HSE06 predicts that silicon replacing hafnium neighboring tantalum replacing hafnium (Si_Hf–Ta_Hf) in ordered Hf0.5Zr0.5O2 (Pc) (polar orthorhombic phase, Hf and Zr in alternate (001) planes, charge 0, spin 1/2, about C1 symmetry, nucleus: Zr with 7 O at 2.06 to 2.26 Å, 3.35 Å from the atom with the most spin) (remark: hardly checked against measurements for such a metal; this charge is never the stable one; the isotropic part is numerically unsure by about 3 MHz; the isotropic part lacks core polarization) has an isotropic component of the ⁹¹Zr hyperfine tensor of -8.35 MHz.